HSE06 run on La2LuSnN [P4/mmm, tetragonal] (remark: doubtful: it includes the strain energy of another functional's geometry) finished: formation energy = -1.04 eV per atom
BEEF-vdW run on digallium pentatelluride [Cmc21, orthorhombic] finished: formation energy = -0.25 eV per atom
SOGGA11 run on ordered InP0.5Sb0.5 [C2/m, monoclinic] finished: formation energy = -0.14 eV per atom
PBEsol+D3(BJ) run on MgCdO2 [Pmmn] (remark: doubtful: it includes the strain energy of another functional's geometry) finished: formation energy = -1.96 eV per atom